Calculated properties

Cs2RbKH4 in Cmmm; AM05; calculated band gap: 2.06 eV
AgSn2 in Fm-3m, keeping the CuSn2 lattice; r²SCAN; calculated band gap: 0.00 eV
Mg2CuGaSe4 in I-42m; rSCAN; calculated band gap: 1.41 eV
Ca2AuZn2 in Immm; HISS; calculated band gap: 0.00 eV
RbScS2 in P63/mmc, on the lattice of CsScS2; HSE; calculated band gap: 2.84 eV
HfV2SSe5 in P3m1; LDA; calculated band gap: 0.00 eV
Sc6SiGeC2 in Fm-3m, (001)-plane biaxial strain: +1.6%, cell clamped out of plane; HSE; calculated band gap: 0.00 eV
Cs3LaSc2S6 in Cm; GGA-PBEsol; calculated band gap: 1.98 eV
ZrOsIrAl in F-43m; HSE; calculated band gap: 1.06 eV
In4NPAs2 in R3m, -1% uniaxial deformation along [1-100]; HISS; calculated band gap: 0.00 eV
Ge2Si in P3m1; HSEsol; calculated band gap: 1.01 eV
AgNiP in I4/mmm; HSE; calculated band gap: 0.00 eV
Zn3LaAl8 in P3m1, keeping the Mg3LaAl8 lattice; HISS; calculated band gap: 0.00 eV
Cs2Au2HfSe3S in P1, keeping the Cs2Ag2HfSe3S lattice; OFR2; calculated band gap: 1.19 eV
Zr2TiZn in P4_2/mmc, keeping the Zr2TiAu lattice; GGA-PBEsol; calculated band gap: 0.00 eV
NaLi2H3I2ClBr3 in P1; HSE; calculated band gap: 5.16 eV